[r²SCAN+rVV10] Pca2₁ HfO2 with Al on 6.25% and W on 3.12% of the cation sites, no applied stress, random alloy modelled by one Hf29Al2WO64 SQS, single-domain, axis convention: 1 the longest axis, 3 parallel to P on the fluorite-referenced branch (remark: not checked against measurements): stiffness tensor element c11 = 337 GPa, stiffness tensor element c22 = 398 GPa, stiffness tensor element c33 = 400 GPa, stiffness tensor element c23 = 129 GPa, stiffness tensor element c13 = 94 GPa, stiffness tensor element c12 = 123 GPa
[PBEsol] Pca2₁ HfO2 with Sr on 3.12% and Mo on 3.12% of the cation sites, no applied stress, random alloy modelled by one Hf30SrMoO64 SQS, single-domain, axis convention: 1 the longest axis, 3 parallel to P on the fluorite-referenced branch (remark: not checked against measurements): stiffness tensor element c11 = 341 GPa, stiffness tensor element c22 = 376 GPa, stiffness tensor element c33 = 363 GPa, stiffness tensor element c23 = 126 GPa, stiffness tensor element c13 = 104 GPa, stiffness tensor element c12 = 134 GPa
[LDA] polar orthorhombic (Pca21) ZrO2 with V on 3.12% of the cation sites and N on 1.56% of the anion sites, stress-free, one quasi-random Zr31VO63N cell, single domain, axis 1 the long one and 3 along the polarization as counted from fluorite (remark: not checked against measurements): stiffness tensor element c11 = 334 GPa, stiffness tensor element c22 = 361 GPa, stiffness tensor element c33 = 353 GPa, stiffness tensor element c23 = 110 GPa, stiffness tensor element c13 = 93 GPa, stiffness tensor element c12 = 121 GPa
[r2SCAN] lithium- and gallium-codoped wurtzite ZnO, with 16.7% and 16.7% of cation sites occupied, respectively, zero stress, single Zn32Li8Ga8O48 SQS, monodomain state (remark: not checked against measurements): stiffness tensor element c11 = 179 GPa, stiffness tensor element c12 = 97 GPa, stiffness tensor element c13 = 85 GPa, stiffness tensor element c33 = 179 GPa, stiffness tensor element c44 = 39 GPa
[PBEsol] HfO2:La (Pca2₁, 12.5% cation-site substitution, 3.12% of O sites vacant for charge balance), biaxially strained (+2%) (001) film, one Hf28La4O62 special quasi-random supercell, monodomain state, direction 1 the long axis and direction 3 the polar axis, with P measured from fluorite (remark: not checked against measurements; the polar phase is strongly distorted): stiffness tensor element c11 = 248 GPa, stiffness tensor element c22 = 316 GPa, stiffness tensor element c33 = 332 GPa, stiffness tensor element c23 = 112 GPa, stiffness tensor element c13 = 91 GPa, stiffness tensor element c12 = 83 GPa
[LDA] polar orthorhombic (Pca21) Hf0.5Zr0.5O2 with Y on 6.25% of the cation sites and P on 6.25% of the cation sites, stress-free, one quasi-random Hf14Zr14Y2P2O64 cell, single domain, axis 1 the long one and 3 along the polarization as counted from fluorite (remark: not checked against measurements): stiffness tensor element c11 = 317 GPa, stiffness tensor element c22 = 327 GPa, stiffness tensor element c33 = 337 GPa, stiffness tensor element c23 = 135 GPa, stiffness tensor element c13 = 123 GPa, stiffness tensor element c12 = 132 GPa
[r2SCAN] Ce-doped Pca21 ZrO2, 12.5% of cation sites, with (100)-layered dopants occupying adjacent cation planes in sequence, mechanically free, Zr28Ce4O64 cell, monodomain, long axis as 1, polarization as 3, sign of P taken from the fluorite reference (remark: not checked against measurements): stiffness tensor element c11 = 329 GPa, stiffness tensor element c22 = 367 GPa, stiffness tensor element c33 = 355 GPa, stiffness tensor element c23 = 123 GPa, stiffness tensor element c13 = 102 GPa, stiffness tensor element c12 = 135 GPa
[r²SCAN+rVV10] Hf0.25Zr0.75O2:Sc (Pca2₁, 12.5% cation-site substitution, 3.12% of O sites vacant for charge balance), no applied stress, random alloy modelled by one Zr21Hf7Sc4O62 SQS, single-domain, axis convention: 1 the longest axis, 3 parallel to P on the fluorite-referenced branch (remark: not checked against measurements): stiffness tensor element c11 = 309 GPa, stiffness tensor element c22 = 391 GPa, stiffness tensor element c33 = 402 GPa, stiffness tensor element c23 = 134 GPa, stiffness tensor element c13 = 100 GPa, stiffness tensor element c12 = 142 GPa